Simulation summary

| Formula | Space group | Case | Method | Remark | Result | measured |
|---|---|---|---|---|---|---|
| NiCoSi2 | Pmn2_1, orthorhombic | - | WC | - | cell volume per atom 11.7 Å3/atom | - |
| Al4CuPt | I422, tetragonal | Al_Cu^{0}, 24-atom cell, from the pure elements | PBEsol | doubtful: it includes the strain energy of another functional's geometry | formation energy 0.47 eV | - |
| CaCdF4 | C2/m | (100) surface, 6.2 Å film | PBEsol | - | IP 8.05 eV | - |
| PtSnZr2S8 | C2/m, monoclinic | free-standing 2D crystal, 2 layers | HSE06 | - | electron affinity χ 5.09 eV | - |
| CsCl-type SiRu(110) surface | - | 8.2 Å film | revPBE | doubtful: it includes the strain energy of another functional's geometry | specific surface energy 1.46 J/m2 | - |
| PbSnS2(110) surface | P4/mmm, tetragonal | 8.8 Å film | HSE06 | - | calculated energy band gap 0.58 eV | bulk PbSnS2 (Pnma): optical gap = 1.05 eV |
| wurtzite GaSb | P6_3mc, hexagonal | - | PBE | - | lattice parameter along the a axis 4.378 Å; length of lattice vector c 7.214 Å; volumetric mass density 5.311 g/cm^3; ⟨dNN⟩ 2.686 Å; minimum atomic pair distance r_min 2.686 Å | GaSb (cubic, F-43m): density = 5.61 g/cm³ |
| In8O11N | P1, triclinic | middle pair | r²SCAN | - | net spin magnetization integrated over the cell 2 μ_B; largest on-site spin moment 0.676 μ_B | - |
| SnPtS4 | P2/m | sheet, 1 layer | LDA | - | electron affinity χ 5.10 eV | - |
| In3P2Sb | Imm2 | - | PBEsol | - | ΔEf -0.15 eV/atom | - |
| AuGa2 | Fm-3m | (111) surface, 3.5 Å film | PBE | - | D(E) averaged from about 0.2 eV below to about 0.2 eV above EF 0.355 states/eV per atom | - |
| La2Zr2O7 | Fd-3m | Hf substituting for Zr, 1 in 8 | PBEsol | - | lattice parameter along the a axis 10.73 Å; average distance from the dopant site to its 6 nearest neighbors 2.078 Å; ΔV_atom/V_atom -0.178 % | - |